At the r2SCAN+rVV10 level, a wurtzite Al0.86Sc0.14N(0001) film sandwiched between V-terminated VN(111) electrodes under short-circuit conditions (rock-salt VN strained to fit a film 8 cation layers thick, ordered alloy with the less common cation in zigzag chains, sharp interfaces, single domain, polarized toward the interface in question) (remark: not checked against measurements) shows an areal density of contacts from the film's Sc to the electrode's V of 9.9 per nm², a shortest length of contacts from the film's Sc to the electrode's V of 2.74 Å and a mean length of contacts from the film's Sc to the electrode's V of 3.49 Å.